DFT results

Crystal	System	Method	Ir 6s contribution to the orbital from which the electron is removed in vertical ionisation [%]	Ir 5d contribution to the orbital from which the electron is removed in vertical ionisation [%]	rms radius of the orbital vacated by ionization without geometry relaxation [angstrom]
gaseous Ir(CNMe)	name: (methyl isocyanide)iridium	ωB97M-V//ωB97X-D3(BJ)	53	43	1.5